Simulation summary

1. amorphous TiO2, F on O's site: DFT-HSE06 (remark: this method missed its lab check; a learned potential made the glass; only 2 of 6 sites gave a value) standard deviation over sites of the vertical charge transition level above the VBM, charge -1 to 0 0.01 eV